First-principles data

diamond cubic Si (space group Fd-3m), pair made of N in an interstitial position and substitutional Bi, total magnetic moment 0 μB for q = +2 and 1 μB for q = +1 / r²SCAN (remark: other motions may carry the capture; one charge would lose its carrier to a band; such barriers missed their lab check, and real ones can be far lower) / Marcus-theory energy barrier to electron capture, initial charge +2: 1.06 eV
rearranged configuration of clean monoclinic ZrO2(001) after HF adsorption at 16.8 molecules/nm², removal of one surface atom as ZrF4(g), 1.07 nm^2 surface supercell / HSE06//r2SCAN+rVV10 (remark: not checked against measurements; a rebuilt layer, which a real surface needn't reach; an upper bound) / E_rem, lowest value among the sites found, any ligands sourced from the surface: 2.13 eV
bare Cu(111), band of the Mo-O stretch of O bonded to Mo (one mode per cell) at the reacting site after the step MoO2Cl2 → MoOCl2* + O*, 0.9 nm² cell / r2SCAN+rVV10 (remark: the product may have lower forms) / average interatomic distance in the bonds that stretch: 1.661 Å / bond-projected interatomic force constant in Cartesian coordinates: 50.4 eV/Å²
a single Ti adatom on Pt(111) under 3% of biaxial compression / r2SCAN+rVV10 (remark: this method missed its lab check on metal adatoms; the program warned about an electronic state) / E_ad, free-atom reference (negative for exothermic adsorption): -6.485 eV